{"formula": "wolframite-type gallium tantalate", "sg": "P2/c, No. 13", "xc": "GLLB-SC", "theoretical smallest valence-to-conduction band gap at the same k-point [eV]": 6.209}
{"formula": "LiScAlBiO6", "sg": "R3, No. 146", "case": "-3% uniaxial strain along [1-100]", "xc": "r2SCAN+SOC", "theoretical smallest valence-to-conduction band gap at the same k-point [eV]": 1.868}
{"formula": "Au4H4SeS3", "sg": "Cm, No. 8", "case": "-2.4% biaxial strain in the (100) plane, other dimensions held", "xc": "ωB97X", "theoretical smallest valence-to-conduction band gap at the same k-point [eV]": 6.179}
{"formula": "ZnHgTi2O6", "sg": "R3", "case": "+2.4% uniaxial strain along [0001]", "xc": "PBEsol", "theoretical smallest valence-to-conduction band gap at the same k-point [eV]": 2.414}
{"formula": "lithium tetraselenophosphate (Li3PSe4)", "sg": "I-42m, No. 121", "xc": "LDA+U", "theoretical smallest valence-to-conduction band gap at the same k-point [eV]": 1.924}
{"formula": "TiSiC2", "sg": "R3m, No. 160", "xc": "HSE06", "theoretical smallest valence-to-conduction band gap at the same k-point [eV]": 2.216}
{"formula": "LiHfPtIn", "sg": "F-43m, No. 216", "xc": "LDA", "theoretical smallest valence-to-conduction band gap at the same k-point [eV]": 1.980}
{"formula": "K2AlInO4", "sg": "P2/m, No. 10", "xc": "DD-RSH-CAM+SOC", "theoretical smallest valence-to-conduction band gap at the same k-point [eV]": 6.381}
{"formula": "K5AuBr4", "sg": "C2/m, No. 12", "xc": "HSE06", "theoretical smallest valence-to-conduction band gap at the same k-point [eV]": 3.969}
{"formula": "Cu3TaSSe3", "sg": "R3m, No. 160", "xc": "DD-PBE0", "theoretical smallest valence-to-conduction band gap at the same k-point [eV]": 3.175}
{"formula": "Na2CaSnSTe3", "sg": "Cm", "case": "+2% biaxial strain in the (100) plane", "xc": "B3LYP", "theoretical smallest valence-to-conduction band gap at the same k-point [eV]": 2.200}
{"formula": "In3Al2AsSb4", "sg": "R3m, No. 160", "case": "at 3 GPa", "xc": "M08-HX", "theoretical smallest valence-to-conduction band gap at the same k-point [eV]": 2.896}
{"formula": "GaAl2B2P5", "sg": "R3m, No. 160", "case": "on the lattice of GaAl2B2As5", "xc": "HSE06", "theoretical smallest valence-to-conduction band gap at the same k-point [eV]": 1.553}
{"formula": "InGa7Se6S2", "sg": "P3m1", "case": "-1% uniaxial strain along [11-20]", "xc": "LDA", "theoretical smallest valence-to-conduction band gap at the same k-point [eV]": 0.794}
{"formula": "NaGaS2", "sg": "P-3m1, No. 164", "case": "on the lattice of NaAlS2", "xc": "rSCAN", "theoretical smallest valence-to-conduction band gap at the same k-point [eV]": 2.396}
{"formula": "Pb5Ge2S5Se2", "sg": "R3m, No. 160", "xc": "LAK", "theoretical smallest valence-to-conduction band gap at the same k-point [eV]": 0.895}